the dissociation of BHN(C(CH3)(NCH3))(CH3)* into BN(C(CH3)(NCH3))(CH3)* and H* on Ni(111) was studied in harmonic transition-state theory on optB88-vdW//rev-vdW-DF2 (remark: the same calculation in rev-vdW-DF2 missed its lab check on barriers), where its log10 of the forward rate constant in s⁻¹ (200 °C) equals 13.0, its log10 of the forward rate constant in s⁻¹ (300 °C) equals 13.1, its log10 of the forward rate constant in s⁻¹ (400 °C) equals 13.1 and its log10 of the backward rate constant in s⁻¹ (300 °C, per site at unit coverages) equals 9.0.

Within ωB97M-V//ωB97X-D3(BJ), the gas-phase DEA channel Bi(NH2) + e⁻ → Bi⁻ + NH2 (remark: not checked against measurements) is found to have a thermochemical threshold energy at 0 K of 0.93 eV.

the decomposition of surface-bound MoOI2 to surface-bound MoOI and iodine adatom on Mo(110) was studied in r2SCAN+rVV10//rev-vdW-DF2 (remark: the same calculation in rev-vdW-DF2 missed its lab check), where its activation barrier from the adsorbed reactant equals 0.04 eV.

Within DFT (r2SCAN), an O atom (bonded to 3 In; 3.13 Å from the defect) at an O vacancy holding one H (charge +1; as H on metal; the missing O was bonded to 2 In and 2 Ga; nearest metals Ga at 2.0 Å, In at 2.1 Å, Ga at 2.3 Å, In at 2.7 Å and Ga at 3.3 Å) in amorphous In-Ga oxide (In:Ga = 3:1) (remark: such values missed their lab check; a learned potential made the glass) is found to have a quadrupole coupling C_Q of ¹⁷O of -3.46 MHz and a field-gradient asymmetry η of 0.64.

CsCl-type InRh (r²SCAN geometry) was studied in PBEsol + Boltzmann transport with a constant relaxation time (remark: the same calculation in r2SCAN missed its lab check on Hall coefficients for a constant mean free path; the lattice has imaginary phonons at 295 K in one or more functionals; the mean Hall coefficient's sign depends on the scattering that is assumed), where its ordinary weak-field Hall coefficient at 295 K (negative if electron-like) equals 1.79 ×10⁻¹⁰ m³/C.

A Ga atom (bonded to 4 O; 2.51 Å from the defect) at interstitial H (charge +1; as a hydroxyl; nearest metals Ga at 2.3 Å, Ga at 2.4 Å, Ga at 2.5 Å, Ga at 2.8 Å and Ga at 3.4 Å) in amorphous In-Ga oxide (In:Ga = 1:5) was studied in HSE06 on r2SCAN geometries (remark: such values missed their lab check; a learned potential made the glass; includes a lasting rearrangement of the glass; the sign means little, as η is near 1), where its quadrupole coupling C_Q of ⁷¹Ga equals -14.7 MHz.

A surface Zr atom (bonded to 6 O, and to O of the adsorbate; 1.8 Å below the adsorbate-free surface's top heavy atom) beside the adsorbed product of the step OH* + MeSO3H → O3SMe* + H2O on ZrO2(-111) (monoclinic, hydroxylated, bridging OH at 4.5 nm⁻²) (adsorbed at an areal density of 0.75/nm²) was studied in PBEsol ΔSCF on r2SCAN+rVV10 geometries (remark: its lab check passed, but had no case like this; the product may have lower forms; less sure for a transition metal in a compound), where its core-level Zr 3d5/2 binding-energy shift (relative to the substrate's own line) equals 0.22 eV.

Within DFT (PBEsol), the clean AlN(10-10) surface with an adsorbed Rh_4 cluster (adsorption only, no surface reaction) (remark: the same calculation in r2SCAN+rVV10 missed its lab check; a larger cell may hold a lower, longer shape) is found to have an energy of the heaped or upright form less the flat-lying form of 0.32 eV.

The reaction O-Ti(OiPr)3* + O3 → O-Ti(OiPr)2(OCMe2-OOOH)* (oxidant's insertion; following O-H* + Ti(OiPr)4 → O-Ti(OiPr)3* + iPrOH; the grafted Ti is bonded to one O and one OH of the surface) on hydroxylated anatase TiO2(001) surface with a terminal OH density of 4.7 nm⁻² (1.28 nm² slab cell) was studied in r2SCAN+rVV10, where its length of the new C-O bond in the product equals 1.43 Å and its length of the new H-O bond in the product equals 0.99 Å.

Within r2SCAN + Landauer transport, titanium on the Al sublattice at the Σ3 (111)[1-10] symmetric tilt grain boundary in NiAl with the CsCl structure (solute coverage 1.76 atoms/nm²) (remark: this method missed its lab check on pure metals' clean boundaries; may not be converged) is found to have a specific resistance added to the clean boundary's of 0.121 fΩ m², a specific resistance of 0.821 fΩ m², a mean electron reflection probability of 47.0 % and a Landauer conductance per area of 0.5728 ×10¹⁵ S/m².

The band of the umbrella of CH3 bonded to Si (3 modes per cell) at the reacting site after the step O-H* + SiMe3Cl → O-SiMe3* + HCl on hydroxylated m-HfO2(-111) (2.3 terminal OH and 2.3 μ-OH per nm²) (lateral cell size 1.3 nm²) was studied in rev-vdW-DF2 (remark: not checked against measurements; the product may have lower forms), where its infrared intensity (per cell, field normal to the surface) equals 18 km/mol.

Within DFT (r2SCAN), interstitial sulfur atom at a 90° Shockley partial dislocation in silicon (Fd-3m) (Burgers vector 1/6⟨112⟩, line along ⟨110⟩, glide plane (111), core structure: glide set, with the double-period reconstruction, one defect per 15.4 Å of line) (remark: this method missed its lab check) is found to have a binding energy to the dislocation (positive if they attract, Fermi level 0.07 eV above the valence band) of 1.89 eV and a binding energy to the dislocation (positive if they attract, Fermi level 0.59 eV above the valence band) of 1.89 eV.

Within ωB97X-D3(BJ), gaseous GaCl(OH)⁺ (singlet, cation of: chloro(hydroxo)gallium) is found to have a harmonic wavenumber (mode 1 of 6 in ascending order) of 146 cm-1, a harmonic wavenumber (mode 2 of 6 in ascending order) of 162 cm-1, a harmonic wavenumber (mode 3 of 6 in ascending order) of 507 cm-1, a harmonic wavenumber (mode 4 of 6 in ascending order) of 761 cm-1, a harmonic wavenumber (mode 5 of 6 in ascending order) of 889 cm-1 and a harmonic wavenumber (mode 6 of 6 in ascending order) of 3823 cm-1.

gaseous LaCl2(NCO) (name: dichloro(isocyanato)lanthanum) was studied in B2GP-PLYP-D3(BJ)//ωB97X-D3(BJ) (remark: not checked against measurements), where its vertical ionization energy equals 10.73 eV, its adiabatic ionization energy equals 9.97 eV, its vertical electron affinity equals 1.43 eV, its adiabatic electron affinity equals 1.52 eV and its anion vertical detachment energy equals 1.69 eV.

Interstitial Na in tetragonal PbTiO3 (P4mm) was studied in r2SCAN with HSE06 band edges + a hydrogenic model with r2SCAN's band mass (remark: a lower state may be missing; the host's gap is unsure), where its transition level above valence band (+1/0) equals 3.04 eV and its transition level below conduction band (+1/0) equals 0.01 eV.

GaEt3 adsorbed on Si0.5Ge0.5(100)-(2×1), with one H on each dimer atom (not dissociated, surface concentration 0.82E14 cm-2) was studied in r2SCAN+rVV10 (remark: not checked against measurements; one random arrangement of the alloy), where its adsorption energy (negative if bound) equals -0.66 eV.